Simulation summary

Compound & Space group & Functional & Volume [Å3/atom] \\
\hline
KScTe$_{2}$ (potassium scandium telluride) & R$\bar{3}$m, rhombohedral & r2SCAN+rVV10 & 32.0 \\